Within r2SCAN meta-GGA, the Al-B pair (AlMg–BMg) in MgO (net charge +2 e) (remark: such values missed their lab check, which had only other elements) is found to have an initial-state Mg 2p core-level binding energy shift relative to the pristine crystal for an atom 3.1 Å from the defect center of 0.96 eV, a mean initial-state Mg 2p binding energy shift of 2 atoms at 3.6 Å from the defect centre, relative to the pristine crystal of 1.00 eV and an initial-state Mg 2p core-level binding energy shift relative to the pristine crystal for an atom 4.2 Å from the defect center of 1.02 eV.